formula & space group & system & functional & surface energy [J/m²] \\
\hline
HfTe2 & P63mc & (0001) surface & r2SCAN+rVV10 & 0.2 \\
HfTaC$_2$ & No. 141 & (100) face & r²SCAN & 1.7 \\